First-principles data

PET-OMat-S (machine-learned potential) run on Ti2PSb (space group #194), under uniaxial strain of +2% in the [11-20] direction, other dimensions fixed finished: energy relative to the unstrained cell = 4.050 meV/atom, uniaxial stress, positive in tension = 3.464 GPa
LC-ωPBE run on Rh3CoSb4S4 (space group #146) finished: calculated smallest direct gap = 6.164 eV
MACE-MPA-0 (machine-learned potential) run on Mg2NiCd (space group Fm-3m) finished: lowest optical phonon at the zone centre (negative if imaginary) = 75.72 cm⁻¹
MACE-MPA-0 (machine-learned potential) run on Pd8Mo (space group #139), +1.5% (001) biaxial strain finished: energy relative to the unstrained cell = 3.457 meV/atom, mean in-plane stress, positive in tension = 2.297 GPa
DFT-LDA run on CuRu4 (space group #87) finished: density of states within about 0.2 eV of the Fermi level = 1.277 states/eV per atom
hybrid DFT (HSE06) run on Ga2Cu2SeTe3 (space group #8) finished: calculated band gap = 0.57 eV
PET-MAD-S 1.6 (machine-learned potential) run on SnGe5S2Se4 (space group #12) finished: shear modulus (Hill average) = 26.63 GPa, Young's modulus (Hill average) = 64.63 GPa, Poisson's ratio (Hill average) = 0.214, longitudinal speed of sound in a polycrystal = 3.789 km/s, transverse speed of sound in a polycrystal = 2.287 km/s, elastic Debye temperature = 263.1 K
PET-OMAD-S (machine-learned potential) run on HfNb3CN2 (space group Imm2) finished: volume = 12.2 Å³ per atom
hybrid DFT (HSE06) run on MgAg2GeSe4 (space group Fmm2) finished: volume = 26.0 Å³ per atom
r2SCAN+D3(BJ) run on C22H8S6 (space group #2), at 0.5 gigapascals finished: lowest optical phonon at the zone centre (negative if imaginary) = 29.71 cm⁻¹
SCAN run on Co5Pd (space group P4/mmm), +3% biaxial strain in the (110) plane finished: calculated band gap = 0.00 eV
PBEsol+DMFT run on Ga5IrFe4 (space group #123) finished: largest lasting moment of a d shell in the paramagnet = 0.723 μB, largest instantaneous moment of a d shell = 1.820 μB, mass enhancement of the quasiparticles = 1.773